Computed values

1. hydroxylated MgO(111), with 13.1 bridging OH per nm², after replacing 3.3 OH per nm² by Br, reaction OH(surface) + HBr(g) → Br(surface) + H2O(g), 0.92 nm² cell: HSE06//r2SCAN+rVV10 (remark: not checked against measurements) mean ΔE_rxn from zero up to this coverage -0.10 eV, mean ΔE_rxn from 1.1 nm⁻² up to this coverage 0.06 eV
2. initially bare α-Al2O3(1-102), after replacing 6.6 O per nm² by S, reaction O(surface) + 1/2 S2(g) → S(surface) + 1/2 O2(g), 1.22 nm² supercell: HSE06//r2SCAN+rVV10 (remark: not checked against measurements; a rebuilt layer, which a real surface needn't reach) mean ΔE_rxn from zero up to this coverage 2.29 eV
3. initially unpassivated rhodium (100) surface with iodine adsorbed to an areal density of 7.0 atoms/nm², reaction HI(g) → I(surface) + 1/2 H2(g), 1.15 nm² supercell: RPBE//r2SCAN+rVV10 (remark: r2SCAN+rVV10 missed its lab check; r2SCAN+rVV10's magnetism here may be an artefact) mean ΔE_rxn from zero up to this coverage -1.30 eV
4. originally adsorbate-free Si(100) with buckled dimer rows in p(2×2) order, with 13.5 I nm⁻² added by adsorption, reaction I(g) → I(surface), 1.18 nm² supercell: RPBE//r2SCAN+rVV10 (remark: r2SCAN+rVV10 missed its lab check on metals; a rebuilt layer, which a real surface needn't reach) mean ΔE_rxn from zero up to this coverage -1.48 eV